Calculated properties

HISS + one-dimensional multiphonon theory with HSE06 coupling predicts that Fe on Ga's site next to Zn on Ga's site in wurtzite GaN (space group P63mc) (net spin 4 μB at charge 0 and 5 μB at charge -1, in a metastable form at charge 0) (remark: from an extrapolated curve; near or past the s-wave limit, so it only shows fast capture; such values missed their lab check badly, and real capture can be far faster) has a direct MPE hole capture cross section at 300 K (initial charge -1) of 1e-13 cm².
HISS + one-dimensional multiphonon theory with HSE06 coupling predicts that the H interstitial paired with an O vacancy in HfZrO4 (HZO) (space group Pc) (at an O site coordinated by 2 Hf and 2 Zr (mean distance 2.19 Å), magnetic moment 0 μB in charge state -1 and 1 μB in charge state -2, metastable configuration in charge state -2) (remark: from an extrapolated curve; such values missed their lab check badly, and real capture can be far faster) has a direct non-radiative multiphonon capture cross-section for electrons at 300 K, defect initially in charge state -1 of 1.1e-16 cm².
DD-r2SCAN + one-dimensional multiphonon theory with HSE06 coupling predicts that O-site N paired with O-site N in baddeleyite-type hafnium dioxide (O sites with 3 Hf ligands, mean bond length 2.08 Å, and 3 Hf ligands, mean bond length 2.08 Å, net spin moment 0 μB when the charge is 0 and 1 μB when it is -1, metastable geometry at charge -1) (remark: it has rearranged away from the named sites; one charge is never the lowest (negative U); such values missed their lab check badly, and real capture can be far faster) has a direct non-radiative multiphonon capture cross-section for electrons at 300 K, defect initially in charge state 0 of 2.2e-15 cm².
r2SCAN + one-dimensional multiphonon theory with HSE06 coupling predicts that the H interstitial paired with O-site C in α-aluminium oxide (total magnetic moment 1 μB for q = 0 and 0 μB for q = -1) (remark: other routes probably dominate; depends on where the coupling is taken; such values missed their lab check badly, and real capture can be far faster) has a direct MPE hole capture cross section at 300 K (initial charge -1) of 3.1e-17 cm².
HSE06 + one-dimensional multiphonon theory gives Al on Ti's site in rutile TiO2 (space group P42/mnm) (net spin 1 μB at charge 0 and 0 μB at charge -1) (remark: depends on the cell's size; other routes probably dominate; such values missed their lab check badly, and real capture can be far faster) a direct non-radiative multiphonon capture cross-section for electrons at 300 K, defect initially in charge state 0 of 1e-24 cm², a direct non-radiative multiphonon capture cross-section for electrons at 450 K, defect initially in charge state 0 of 8.5e-24 cm² and an electron trapping coefficient at 300 K via direct multiphonon emission, trap charge state 0 prior to capture of 1.2e-17 cm³/s.
HSE06 + one-dimensional multiphonon theory predicts that Zn-site Li paired with Zn-site Al in InGaZnO4 (IGZO) (space group P2/m) (cation-ordered structure, total magnetic moment 1 μB for q = +1 and 0 μB for q = 0) (remark: from an extrapolated curve; other routes probably dominate; such values missed their lab check badly, and real capture can be far faster) has a direct MPE hole capture cross section at 300 K (initial charge 0) of 3e-20 cm², a direct MPE hole capture cross section at 150 K (initial charge 0) of 7.6e-23 cm², a direct MPE hole capture cross section at 450 K (initial charge 0) of 3.1e-19 cm², a hole capture coefficient Cp at 300 K by direct multiphonon capture, initial charge state 0 of 2.4e-13 cm³/s and a local Arrhenius activation energy of the cross-section for capturing a hole at charge 0, near 300 K of 0.18 eV.
DD-r2SCAN + one-dimensional multiphonon theory with HSE06 coupling gives the N interstitial paired with substitutional As in c-silicon (total magnetic moment 1 μB for q = +1 and 0 μB for q = 0) (remark: one charge is never the lowest (negative U); such values missed their lab check badly, and real capture can be far faster) a direct MPE hole capture cross section at 300 K (initial charge 0) of 2.6e-15 cm².
r2SCAN + one-dimensional multiphonon theory with HSE06 coupling predicts that a N vacancy paired with Si-site Hf in β-silicon nitride (N site type: 3 × Si at mean 1.73 Å, spin polarization 0 μB at q = -1 and 1 μB at q = -2, metastable minimum used for q = -2) (remark: other routes probably dominate; such values missed their lab check badly, and real capture can be far faster) has a direct non-radiative multiphonon capture cross-section for electrons at 300 K, defect initially in charge state -1 of 2.4e-21 cm².
HSE06 + one-dimensional multiphonon theory gives a C vacancy paired with C-site F in 4H-silicon carbide (on two quasi-cubic C lattice sites, total spin moment 1 μB in the +2 charge state and 0 μB in the +1 charge state, a metastable rather than ground state in the +1 charge state) (remark: such values missed their lab check badly, and real capture can be far faster) a direct MPE hole capture cross section at 300 K (initial charge +1) of 9e-21 cm², a direct MPE hole capture cross section at 150 K (initial charge +1) of 9.5e-22 cm², a direct MPE hole capture cross section at 450 K (initial charge +1) of 3.9e-20 cm², a hole capture coefficient Cp at 300 K by direct multiphonon capture, initial charge state +1 of 8.2e-14 cm³/s and a local Arrhenius activation energy of the cross-section for capturing a hole at charge +1, near 300 K of 0.09 eV.
HSE06 + one-dimensional multiphonon theory gives Os on Zn's site in wurtzite ZnO (space group P63mc) (net spin 2 μB at charge +2 and 3 μB at charge +1, in a metastable form at charge +2) (remark: a lower electronic state was found; the spin is unsure; such values missed their lab check badly, and real capture can be far faster) a direct MPE hole capture cross section at 300 K (initial charge +1) of 2.8e-22 cm², a direct MPE hole capture cross section at 150 K (initial charge +1) of 3.9e-24 cm², a direct MPE hole capture cross section at 450 K (initial charge +1) of 3.6e-21 cm², a hole capture coefficient Cp at 300 K by direct multiphonon capture, initial charge state +1 of 2.5e-15 cm³/s and a local Arrhenius activation energy of the cross-section for capturing a hole at charge +1, near 300 K of 0.17 eV.
r2SCAN + one-dimensional multiphonon theory with HSE06 coupling predicts that Zr-site Sr in baddeleyite (zirconium oxide) (total magnetic moment 1 μB for q = +1 and 0 μB for q = 0) (remark: the same atoms are lower as another defect; the host also self-traps holes; from an extrapolated curve; such values missed their lab check badly, and real capture can be far faster) has a direct MPE hole capture cross section at 300 K (initial charge 0) of 9.3e-17 cm².
r2SCAN + one-dimensional multiphonon theory with HSE06 coupling predicts that an oxygen–indium divacancy in bixbyite indium sesquioxide (space group Ia-3) (6-fold O-coordinated In site, mean distance 2.19 Å, total magnetic moment 1 μB for q = 0 and 0 μB for q = -1) (remark: one charge is never the lowest (negative U); the host also self-traps holes; from an extrapolated curve; near or past the s-wave limit, so it only shows fast capture; such values missed their lab check badly, and real capture can be far faster) has a direct MPE hole capture cross section at 300 K (initial charge -1) of 8.3e-14 cm².
r2SCAN + one-dimensional multiphonon theory with HSE06 coupling gives O-site S in tetragonal rutile stannic oxide (total magnetic moment 1 μB for q = +1 and 0 μB for q = 0) (remark: one charge is never the lowest (negative U); other routes probably dominate; depends on where the coupling is taken; such values missed their lab check badly, and real capture can be far faster) a direct non-radiative multiphonon capture cross-section for electrons at 300 K, defect initially in charge state +1 of 7.6e-20 cm².